DFT results

Q: What does ωB97M-V//ωB97X-D3(BJ) give for the reaction CFI⁺(g) → CI⁺(g) + F(g) (remark: not checked against measurements)?
A: The D(0 K) is 4.26 eV.

Q: What does ωB97M-V//ωB97X-D3(BJ) give for the gas-phase reaction OsO₂F₂⁻ → OsOF₂⁻ + O (remark: not checked against measurements)?
A: The D(0 K) is 5.15 eV.

Task: estimate the ωB97M-V//ωB97X-D3(BJ) result for the SiFClI + F⁺ dissociation channel of isolated SiF₂ClI⁺ (remark: not checked against measurements).
Answer: D(0 K) 14.00 eV

Q: What does ωB97M-V//ωB97X-D3(BJ) give for the gas-phase dissociation Hf(CF3)Cl3⁺ (rearranged) → Hf(CF3)Cl2⁺ (rearranged) + Cl (remark: not checked against measurements)?
A: The D(0 K) is 1.19 eV.

Q: What does ωB97M-V//ωB97X-D3(BJ) give for the reaction CoH(CO)₂⁺(g) → Co(CO)₂⁺(g) + H(g) (remark: not checked against measurements)?
A: The D(0 K) is 1.47 eV.

Q: What does ωB97M-V//ωB97X-D3(BJ) give for the gas-phase dissociation ZnEt(vinyl)⁺ → ZnEt⁺ + C2H3 (remark: not checked against measurements)?
A: The D(0 K) is 1.86 eV.

Q: What does ωB97M-V//ωB97X-D3(BJ) give for the gas-phase dissociation W(NtBu)2(NMe2)⁺ → W(NtBu)2 + NMe2⁺ (remark: not checked against measurements; spin-contaminated; a ground state's spin is unsure; the ion is taken intact, though it has a lower isomer)?
A: The D(0 K) is 6.10 eV.

Q: What does ωB97M-V//ωB97X-D3(BJ) give for the gas-phase dissociation SiH3(Me-amd)⁺ (rearranged) → SiH2(Me-amd)⁺ + H (Me-amd: N,N'-dimethylacetamidinato) (remark: not checked against measurements)?
A: The D(0 K) is 0.92 eV.

Q: What does ωB97M-V//ωB97X-D3(BJ) give for the gas-phase dissociation InClBr⁺ → InBr⁺ + Cl (remark: not checked against measurements)?
A: The D(0 K) is 3.21 eV.

Task: estimate the ωB97M-V//ωB97X-D3(BJ) result for the gas-phase dissociation ZnEt(SiMe3)⁻ → ZnEt + SiMe3⁻ (remark: not checked against measurements; the ion is at best metastable).
Answer: D(0 K) 1.74 eV

Task: estimate the ωB97M-V//ωB97X-D3(BJ) result for the gas-phase dissociation SbCl2(OEt)⁻ → SbCl2⁻ + OEt (remark: not checked against measurements; a ground state's spin is unsure; a structure keeps a stray imaginary mode).
Answer: D(0 K) 2.65 eV

Q: What does ωB97M-V//ωB97X-D3(BJ) give for the gas-phase dissociation Cu(acac)(N2)⁻ → Cu(N2) + acac⁻ (acac: acetylacetonato) (remark: not checked against measurements; the ion is at best metastable; a ligand is only loosely held, with no true bond)?
A: The D(0 K) is 1.13 eV.

Task: estimate the ωB97M-V//ωB97X-D3(BJ) result for the gas-phase fragmentation of precursor ion [InCl₃(OH₂)]⁻ (a loose complex) to product ion [InCl₃]⁻ by neutral loss of H₂O (remark: not checked against measurements).
Answer: D(0 K) 0.38 eV

Task: estimate the ωB97M-V//ωB97X-D3(BJ) result for the gas-phase dissociation GeCl2(NMe2)2⁻ → GeCl2(NMe2)⁻ + NMe2 (remark: not checked against measurements).
Answer: D(0 K) 0.82 eV

Task: estimate the ωB97M-V//ωB97X-D3(BJ) result for the gas-phase dissociation WF5(SMe)⁻ → WF4(SMe)⁻ + F (remark: not checked against measurements; a ground state's spin is unsure).
Answer: D(0 K) 5.39 eV

Q: What does ωB97M-V//ωB97X-D3(BJ) give for the gas-phase dissociation MoEtCl⁺ → MoEt⁺ (rearranged) + Cl (remark: not checked against measurements)?
A: The D(0 K) is 3.37 eV.